Calculated properties

Formula, Symmetry, Case, Method, Remark, Result
InGaAlP3, "Cm, monoclinic", -, GGA-PBE, -, conduction-band effective mass 0.12 m0
Ta3GeSi5, -, "(001) thin film, about 13 Å thick ({0001} on the underlying hexagonal axes), with Sn for the outermost Si", GGA-PBE, -, average nearest-neighbor distance 2.651 Å; thickness d from the bottommost to the topmost atom 13.83 Å; shortest interatomic distance between a substituted site and the remainder of the film 2.781 Å
HfVS4, Pc, -, MACE-MPA-0 (machine-learned potential), -, mean atomic volume 18.0 Å^3/atom
Hf5ZrAl2N2, "Cm, monoclinic", -, GGA-PBE, -, DOS within ~0.4 eV of E_F 0.504 states/eV per atom
Sb4S3SeTe2, -, "Te_Sb^0 (site 1 of 4) in a sheet, 20-atom cell", GGA-PBEsol, -, thickness d from the bottommost to the topmost atom 6.967 Å; mean outward relaxation of the nearest neighbours around the defect 0.053 Å; largest atomic shift in the host crystal 0.261 Å
Li2LuBiS4, C2/m, -, PW91, doubtful: it includes the strain energy of another functional's geometry, formation energy per atom -1.37 eV/atom
(0001) Ir2Ni surface, "P-3m1, trigonal", 19.2 Å film, GGA-PBE, -, γ_surf 1.97 J/m^2
ScInGa2O6, P-3m1, "(10-10) surface, 5.7 Å film", GGA-PBE, doubtful: it includes the strain energy of another functional's geometry, γ_surf 0.72 J/m^2
MgY2Sb2, "P4/mbm, tetragonal", -, PET-MAD-S 1.6 (machine-learned potential), -, C44 45.94 GPa; highest phonon frequency at q = 0 for the cell used in the calculation 189.4 1/cm
CdHgAsI, "R3m, rhombohedral", "v_Hg^0, 28-atom cell, from the pure elements", MACE-MPA-0 (machine-learned potential), -, E_form 0.77 eV
(010) PdSeS surface, "Pca2_1, orthorhombic", 17.1 Å film, GGA-PBEsol, -, γ_surf 0.58 J/m^2
TiSSe, "P3m1, trigonal", -, PBE+D3(BJ), -, lattice parameter a 3.415 Å; c-axis lattice parameter 5.738 Å; mass density 4.553 g/cc; average nearest-neighbor distance 2.449 Å; mean layer spacing 5.738 Å